Within GAM, a neutral Cu interstitial in Cu2O3 [Cmmm] (30-atom cell, Cu-rich) (remark: doubtful: it includes the strain energy of another functional's geometry) is found to have a formation energy of 1.21 eV.
Within PBEsol, neutral V<sub>Ag</sub> in tetragonal CaAg<sub>2</sub>SnS<sub>4</sub> [I-42m, #121] (32-atom simulation cell, with respect to the elemental phases) is found to have a formation energy of 1.15 eV.
Within HSE06, neutral V<sub>Po</sub> in hexagonal BaCdOPo [P6<sub>3</sub>mc, #186] (32-atom simulation cell, with respect to the elemental phases) (remark: doubtful: it includes the strain energy of another functional's geometry) is found to have a formation energy of 2.06 eV.
Within PET-OMat-S (machine-learned potential), neutral V<sub>Si</sub> (site 4 of 4) in orthorhombic GeSi<sub>2</sub> [Amm2, #38] (36-atom supercell, Ge-rich conditions) is found to have a formation energy of 2.90 eV.
Neutral Si<sub>C</sub> (site 1 of 4) in orthorhombic SnSi<sub>5</sub>C<sub>6</sub> [Pmm2, #25] (48-atom simulation cell, with respect to the elemental phases) was studied in r2SCAN, where its formation energy equals 3.95 eV.
Within PBEsol, neutral V<sub>O</sub> (3-fold site) in hexagonal RbScSe<sub>2</sub>O<sub>6</sub> [P6<sub>3</sub>mc, #186] (40-atom simulation cell, with respect to the elemental phases) is found to have a formation energy of 2.98 eV.
Within N12, a neutral Ni vacancy (site 5 of 5) in VNi14Ga [P4/mmm] (32-atom cell, from the pure elements) (remark: doubtful: it includes the strain energy of another functional's geometry) is found to have a formation energy of 1.85 eV.
Within r²SCAN+SOC, neutral V<sub>Sc</sub> (next to 6 Al, 2 Ir and 6 Sc) in orthorhombic Sc<sub>4</sub>IrAl<sub>3</sub> [Pmmm, #47] (32-atom simulation cell, with respect to the elemental phases) is found to have a formation energy of 1.85 eV.
Neutral V<sub>Cd</sub> (site 6 of 7) in monoclinic Cd<sub>7</sub>SnS<sub>2</sub>Se<sub>6</sub> [Cm, #8] (32-atom simulation cell, with respect to the elemental phases) was studied in r²SCAN+SOC (remark: doubtful: it includes the strain energy of another functional's geometry), where its formation energy equals 1.49 eV.
Neutral Ga<sub>P</sub> in orthorhombic GaAlNP [Pmn2<sub>1</sub>, #31] (32-atom simulation cell, with respect to the elemental phases) was studied in r2SCAN (remark: doubtful: it includes the strain energy of another functional's geometry), where its formation energy equals 2.62 eV.
Within HSE06, neutral V<sub>Te</sub> (site 2 of 4) in monoclinic Cd<sub>3</sub>Hg<sub>3</sub>S<sub>2</sub>Te<sub>4</sub> [Pm, #6] (24-atom simulation cell, with respect to the elemental phases) (remark: doubtful: it includes the strain energy of another functional's geometry) is found to have a formation energy of 1.70 eV.
Within PET-OMAD-S (machine-learned potential), neutral C<sub>i</sub> in triclinic Ni<sub>2</sub>Cu<sub>13</sub> [P-1, #2] (30-atom supercell, Cu-rich conditions) is found to have a formation energy of 2.10 eV.
Within HSE06, neutral O<sub>i</sub> in orthorhombic MgHgSe<sub>2</sub> [Pmn2<sub>1</sub>, #31] (32-atom simulation cell, with respect to the elemental phases) (remark: doubtful: it includes the strain energy of another functional's geometry) is found to have a formation energy of -0.73 eV.
Within r2SCAN, neutral V<sub>Ni</sub> (12-fold site) in hexagonal LaNi<sub>6</sub>Si<sub>4</sub> [P-6m2, #187] (33-atom simulation cell, with respect to the elemental phases) is found to have a formation energy of 1.48 eV.
A neutral Mo-on-Ta antisite (next to 2 Mo and 6 W) in Ta3W2Mo [Cmmm] (36-atom cell, from the pure elements) was studied in HSE06 (remark: doubtful: it includes the strain energy of another functional's geometry), where its formation energy equals 0.00 eV.
Within r2SCAN, neutral V<sub>O</sub> in cubic Ba<sub>2</sub>MgSeO<sub>6</sub> [Fm-3m, #225] (40-atom simulation cell, with respect to the elemental phases) is found to have a formation energy of 2.46 eV.